r2SCAN predicts that MoVKO6 (space group Cc, #9) has an electronic contribution to the dielectric constant from r2SCAN of 4.75.
r2SCAN predicts that V3BiO9 (space group C2/m, #12) has an electronic contribution to the dielectric constant from r2SCAN of 6.24.